According to r2SCAN+rVV10, an adsorbed Pt monomer on Ru(0001) stretched biaxially by 3% has a shortest interatomic distance to Ru at the equilibrium adsorption site (lowest in energy) of 2.50 Å, an adatom z coordinate at its ground-state site, with the clean surface's topmost atom at z = 0 of 1.76 Å, a Bader charge at the most stable site of -0.44 e and a magnitude of the Hirshfeld atomic spin population N↑ − N↓ of the adatom at the minimum-energy site of 0.02 Bohr magnetons.